Within HSE06 on r2SCAN+rVV10 geometries, the 180° domain wall on the (213̄0) plane in wurtzite GaN (IDB* inversion domain boundary, kinks every 2½ unit cells, wall step by motion of these kinks, biaxial strain of +4% normal to the c axis) (remark: not checked against measurements) is found to have a wall energy of 277.3 mJ/m² and a barrier for the whole wall to move one step of 159.0 mJ/m².
nitrogen ingress at the (110) face of tungsten (adsorbed nitrogen at 5.3 atoms per nm² (3 per cell), only the most loosely bound atom leaving the adlayer, from its most favorable surface site to its most favorable site at most 2.15 Å below the surface) was studied in r2SCAN+rVV10 on rescaled rev-vdW-DF2 geometries (remark: not checked against measurements), where its overall barrier (without zero-point energy) equals 2.96 eV.
cobalt-doped Hf₀.₅Zr₀.₅O₂ in the polar Pca2_1 phase, Co on 3.12% of cation sites with compensating V_O on 1.56% of O sites (zero stress, one Zr₁₆Hf₁₅CoO₆₃ special quasirandom structure (SQS)) was studied in GGA-PBEsol (remark: not checked against measurements), where its Hill bulk modulus equals 203 GPa and its Hill shear modulus equals 100 GPa.
Within scalar-relativistic r2SCAN, an isolated N⁰–Cl⁰ atom pair (spin-polarized (unrestricted), lowest state found) is found to have an expectation value of S² (1.4 Å apart) of 2.01.